Simulation summary

compound	space group	functional	result
TaNb6Ru	I4/mmm	r²SCAN	mean atoms-in-molecules (AIM) charge on Ta 0.02 e; mean atoms-in-molecules (AIM) charge on Nb 0.23 e; mean atoms-in-molecules (AIM) charge on Ru -1.40 e
PuSe2	P4/nmm	r²SCAN	mean atoms-in-molecules (AIM) charge on Pu 1.72 e; mean atoms-in-molecules (AIM) charge on Se -0.86 e
Li2Ni3F8	C2/m, monoclinic	r²SCAN+U	mean atoms-in-molecules (AIM) charge on Li 0.92 e; mean atoms-in-molecules (AIM) charge on Ni 1.48 e; mean atoms-in-molecules (AIM) charge on F -0.78 e
Fr2CdBr2Cl2	I4/mmm, tetragonal	r²SCAN+rVV10	mean atoms-in-molecules (AIM) charge on Fr 0.86 e; mean atoms-in-molecules (AIM) charge on Cd 1.17 e; mean atoms-in-molecules (AIM) charge on Br -0.72 e; mean atoms-in-molecules (AIM) charge on Cl -0.73 e